DFT results

DFT-HSE06 gives CdIrF$_6$ (R$\bar{3}$, No. 148) a calculated smallest direct gap of 2.08 eV.
DFT-r2SCAN gives the (231) VAu$_4$ surface (I4/m, No. 87) a work function of 4.79 eV.
DFT-r2SCAN gives Ag1 As1 Hg1 O4 (Cmcm, orthorhombic) an E$_f$ of -0.84 eV per atom.
DFT-HSE06 predicts that Sr$_4$Zr$_3$TiO$_{12}$ (P4/mmm, No. 123) has a calculated fundamental gap including spin–orbit effects of 3.41 eV, a D$_{calc}$ of 5.27 g/cm3 and an E$_{compound}$ − E$_{competing}$ phases of 52 meV atom⁻¹.
the Bethe-Salpeter equation (on r2SCAN's bands) gives moganite (SiO$_2$) a BSE binding energy of the lowest singlet exciton of 1.052 eV, a ΔE$_{ST}$ of 228.3 meV, an oscillator strength of the first bright exciton along its strongest polarization direction of 0.46 per nm³, a total oscillator strength of the first bright excitonic transition of 0.15 per nm³, an energy spacing from the lowest singlet exciton (S$_1$) to the first nondark one of 85 meV and a splitting between the lowest singlet and the lowest bright exciton of 558 meV. Measurements on SiO2 (α-quartz, P3121) find an exciton binding energy of 0.6 eV (single crystal, approximate, absorption edge minus first exciton peak).
DFT-r2SCAN predicts that NiAl$_2$ (Fm$\bar{3}$m, No. 225) has an E$_f$ of -0.45 eV per atom.
DFT-r2SCAN predicts that Hf$_{15}$SiO$_{32}$ (P1, No. 1) has a bulk modulus of 196 GPa.
r2SCAN+rVV10 predicts that the (331) ordered In$_{0.75}$Al$_{0.25}$As surface (P$\bar{4}$3m, No. 215) (remark: may be polar) has a surface energy σ of 0.94 J/m^2.
r2SCANh gives Ag$_2$FeI$_4$ (I$\bar{4}$2m, No. 121) a calculated E$_g$ of 2.07 eV.
DFT-r2SCAN predicts that Li$_2$MnV(PO$_4$)$_2$ (P2$_1$/m, No. 11) has a bulk modulus of 96 GPa.
DFT-r2SCAN gives InGeSe (R$\bar{3}$m, No. 166) a D$_{calc}$ of 5.23 g/cm3, an E$_{compound}$ − E$_{competing}$ phases of 5 meV atom⁻¹ and an atomisation energy per atom of 3.38 eV per atom.
DFT-r2SCAN gives a (112)-oriented surface of Dy1 Pt2 Si2 (P4/nmm, tetragonal) a surface energy σ of 1.31 J/m^2.